First-principles data

* monoclinic lithium tantalum oxide (LiTa3O8) [#14]: r²SCAN mean distance from Ta to its 5 nearest neighbours 1.961 Å
* Ta2Mo4C5 [P1]: r²SCAN mean distance from Ta to its 5 nearest neighbours 2.171 Å
* orthorhombic tantalum tungsten arsenide (TaWAs2) [#38]: r²SCAN mean distance from Ta to its 5 nearest neighbours 2.645 Å